Crystal, Space group, Case, Method, Remark, Result
Cr3Si-type V3As, -, -, r²SCAN, -, atomic volume 13.0 Å3/atom
rhombohedral alite (Ca3SiO5), -, "H interstitial, in the growth that favours it most", r2SCAN with HSE06 band edges, "The perfect crystal gains by a distortion that a defect or a carrier set off in another calculation, so it is probably unstable at 0 K, and these numbers are for the undistorted form", formation energy ΔEf with the Fermi level at the center of the bandgap 1.04 eV
Sr3HfTi2O9, P-3m1, "(10-12) surface, ending in half a plane of O over Sr3HfTi2O3", r²SCAN, -, energy of occupied surface states above the valence band maximum 0.12 eV; half the trace of the surface stress tensor (tensile positive) 1.2 N/m
ZnAl2O4 spinel, No. 227, Al self-interstitial, HSE, further charges may be stable, transition level ε(+/3+) measured from the VBM 4.79 eV; transition level ε(+/3+) measured down from the CBM 1.19 eV; transition level ε(0/+) measured from the VBM 5.92 eV; donor ionization energy (0/+) 0.07 eV
CaYCuSe3, Cmcm, "(011) surface, ending in Cu over Se", r²SCAN, -, energy of occupied surface states above the valence band maximum 0.77 eV; half the trace of the surface stress tensor (tensile positive) 0.2 N/m
rhombohedral Bi2Te3, No. 166, Sn-for-Bi substitution, r2SCAN+rVV10 with HSE06 band edges, further charges may be stable, no. of unpaired electrons for defect charge 0 1; no. of unpaired electrons for defect charge -1 0.00
tetragonal Pt5ZnAs, No. 123, "(001) face, outermost layer half a plane of As, subsurface 2 Pt", r²SCAN, -, half the trace of the surface stress tensor (tensile positive) 2.0 N/m
tetragonal AgCd2AlO4, No. 121, "(001) face, outermost layer half a plane of Cd, subsurface 2 O", r²SCAN, -, "Cd surface-atom displacement along the outward normal, referenced to the slab center -0.76 angstrom"
orthorhombic Ra2B5O9I, No. 34, "O vacancy defect, site 4c at 0.23 0.3 0.05", DD-RSH-CAM, further charges may be stable, transition level ε(0/2+) measured from the VBM 4.41 eV; transition level ε(0/2+) measured down from the CBM 2.43 eV
δ-GeS2, No. 142, "As-for-Ge substitution, in the growth that favours it most", r2SCAN+rVV10 with HSE06 band edges, -, defect formation energy at the valence band maximum (q = +1) -0.50 eV; defect formation energy at the valence band maximum (q = 0) 1.21 eV; defect formation energy at the valence band maximum (q = -1) 3.28 eV
θ-Al2O3, No. 12, "Ti-for-Al substitution, site 4i at 0.34 0 0.18", r2SCAN with HSE06 band edges, -, zero-phonon line (ZPL) for hole capture at q = 0 3.70 eV; E_rel (h⁺ capture at q = 0) 1.14 eV; mean phonon energy of the q → q + 1 hole-capture transition with q = 0 86 meV; Huang–Rhys factor (lower bound) for hole capture in the 0 charge state 13.3; classical nonradiative hole-trapping barrier (defect charge 0 before capture) 1.43 eV; photoluminescence peak energy for radiative recombination of a valence-band hole with the defect in charge state 0 2.55 eV
Hf3Zn3N, Fd-3m, "(100) surface, ending in Hf over 2 Zn", r²SCAN, -, work function 3.90 eV